DFT results

At the PET-OMAD-S (machine-learned potential) level, δ-MoN [P63mc] (biaxial ε_∥ = +2%, (0001) plane) shows an E(ε) − E(0) of 12.38 meV per atom and a mean in-plane stress (negative in compression) of 9.781 GPa.
At the PBE level, A-type Lu2O3 (+1.6% [0001] uniaxial strain, lateral dimensions fixed) (remark: doubtful) shows an E(ε) − E(0) of 1.753 meV per atom.